Simulation summary

trigonal SnPb2STe2 [P3m1, no. 156] was studied in PBEsol, where its ΔEf equals -0.39 eV per atom.
tetragonal AuMnHf2 [P4/mmm, no. 123] was studied in TPSS, where its ΔEf equals -0.38 eV per atom.
Within HSE06, orthorhombic PdPt2B [Imma, no. 74] is found to have a ΔEf of -0.29 eV per atom.
tetragonal GaNb2AlSb2 [P-4m2, no. 115] was studied in MS2 (remark: doubtful: it includes the strain energy of another functional's geometry), where its ΔEf equals -0.33 eV per atom.
AlTe [R3m] was studied in PET-OMat-S (machine-learned potential) (remark: doubtful: it includes the strain energy of another functional's geometry), where its ΔEf equals -0.37 eV per atom.
Pb3HgSe2Te2 [P3m1] was studied in PET-OMat-S (machine-learned potential), where its ΔEf equals -0.30 eV per atom.
tetragonal Ga4Sc2ZrHfSb4 [I4mm, no. 107] was studied in r2SCAN, where its ΔEf equals -0.49 eV per atom.
Within r2SCAN, monoclinic Ni3Ti2 [C2/m, no. 12] is found to have a ΔEf of -0.35 eV per atom.
Mg4SnGeO8 [P3m1] was studied in SCAN+rVV10, where its ΔEf equals -2.49 eV per atom.
CaPtH4 [Immm] was studied in r2SCAN, where its ΔEf equals -0.56 eV per atom.
monoclinic GaAl5InP4Sb3 [Cm, no. 8] was studied in HSE06, where its ΔEf equals -0.42 eV per atom.
tetragonal RhZr2Y [P4mm, no. 99] was studied in r2SCAN, where its ΔEf equals -0.39 eV per atom.
tetragonal Cu3Au2 [I4/mmm, no. 139] was studied in AM05 (remark: doubtful: it includes the strain energy of another functional's geometry), where its ΔEf equals -0.03 eV per atom.
Within AM05, orthorhombic In3NiLa4 [Pmm2, no. 25] (remark: doubtful: it includes the strain energy of another functional's geometry) is found to have a ΔEf of -0.36 eV per atom.
orthorhombic AlGaBSb3 [C2221, no. 20] was studied in SCAN, where its ΔEf equals 0.09 eV per atom.
rhombohedral Al2La2S [R-3m, no. 166] was studied in PBEsol, where its ΔEf equals -1.14 eV per atom.